DFT results

| Formula | Symmetry | Method | Result |
|---|---|---|---|
| beryl (Al2Be3O18Si6) | - | r2SCAN meta-GGA | mean Bader basin volume (Be) 1.5 Å³; mean Bader basin volume (Al) 3.2 Å³; mean Bader basin volume (Si) 2.7 Å³; mean Bader basin volume (O) 15.6 Å³ |
| monoclinic Ba2GaPd6Si | C2/m, #12 | r2SCAN meta-GGA | mean Bader basin volume (Ba) 26.0 Å³; mean Bader basin volume (Pd) 22.0 Å³; mean Bader basin volume (Ga) 16.3 Å³; mean Bader basin volume (Si) 13.6 Å³ |
| monoclinic CoSc2Si2 | C2/m, #12 | r2SCAN meta-GGA | mean Bader basin volume (Sc) 11.3 Å³; mean Bader basin volume (Co) 15.5 Å³; mean Bader basin volume (Si) 21.1 Å³ |
| monoclinic Fe2Pd3Pt4 | C2/m, #12 | r2SCAN meta-GGA | mean Bader basin volume (Fe) 10.0 Å³; mean Bader basin volume (Pd) 14.5 Å³; mean Bader basin volume (Pt) 17.0 Å³ |
| monoclinic AlAu8In2 | C2/m, #12 | r2SCAN meta-GGA | mean Bader basin volume (Au) 21.5 Å³; mean Bader basin volume (In) 17.1 Å³; mean Bader basin volume (Al) 5.4 Å³ |
| LaZn2GaGe | Imm2 | r2SCAN meta-GGA | mean Bader basin volume (La) 22.8 Å³; mean Bader basin volume (Zn) 16.9 Å³; mean Bader basin volume (Ga) 18.5 Å³; mean Bader basin volume (Ge) 22.9 Å³ |
| LaCoH4 | Cmcm | r2SCAN meta-GGA | mean Bader basin volume (La) 19.6 Å³; mean Bader basin volume (Co) 12.1 Å³; mean Bader basin volume (H) 6.4 Å³ |
| orthorhombic CoFeIr4 | Cmc21, #36 | r2SCAN meta-GGA | mean Bader basin volume (Fe) 9.7 Å³; mean Bader basin volume (Co) 10.2 Å³; mean Bader basin volume (Ir) 15.2 Å³ |
| orthorhombic In2MoO8Sn | Cmmm, #65 | r2SCAN meta-GGA | mean Bader basin volume (In) 11.3 Å³; mean Bader basin volume (Sn) 10.5 Å³; mean Bader basin volume (Mo) 8.5 Å³; mean Bader basin volume (O) 13.3 Å³ |
| cubic AlCoFeMn | F-43m, #216 | r2SCAN meta-GGA | mean Bader basin volume (Mn) 11.0 Å³; mean Bader basin volume (Fe) 15.6 Å³; mean Bader basin volume (Co) 15.0 Å³; mean Bader basin volume (Al) 6.1 Å³ |
| tetragonal AuCuO2 | I4122, #98 | r2SCAN meta-GGA | mean Bader basin volume (Cu) 11.1 Å³; mean Bader basin volume (Au) 18.6 Å³; mean Bader basin volume (O) 10.7 Å³ |
| monoclinic Ir2Ni8Rh | C2/m, #12 | r2SCAN meta-GGA | mean Bader basin volume (Ni) 10.3 Å³; mean Bader basin volume (Rh) 14.6 Å³; mean Bader basin volume (Ir) 15.6 Å³ |